Simulation summary

TASK on r²SCAN geometries run on c-Ge (Fd-3m) containing 1.4×10²¹ Si atoms per cm³ on lattice sites (3.12 at.%), regularly spaced neutral dopants, constrained to the pristine r2SCAN cell, no SO coupling, CBM assigned to the L point (remark: not checked against measurements) finished: number of free carriers each dopant contributes to the host bands = 0.00
TASK on r²SCAN geometries run on Sn-doped 4H-SiC (P6₃mc, 0.781% of C sites substituted, 3.8×10²⁰ cm⁻³), periodically repeated neutral dopants, h site coordinated by 4 Si, r2SCAN lattice constants of the pristine host, site symmetry 3m, no SOC (remark: not checked against measurements; another form is close in energy, and other methods may prefer it) finished: number of free carriers each dopant contributes to the host bands = 0.00